DFT results

At the r²SCAN+rVV10 level, the band of the bend of OH bonded to Si (mixed with the Si-O stretch of O bonded to Hf and Si; the higher in wavenumber of 2 such; one mode per cell) at the reacting site before the step O-Hf(C5H5)(OH)2* + H2O → O-Hf(OH)3* + CpH (earlier: HfCp(NMe2)3 binds at O-H and loses NMe2 as HNMe2, then H2O replaces the grafted group's NMe2 with OH, releasing HNMe2 (twice)) on Q³ α-cristobalite SiO2(101) surface (4.9 SiOH nm⁻²) (1.6 nm² surface cell) (remark: such values missed their lab check in r2SCAN+rVV10) shows a harm. freq. of 1077 1/cm.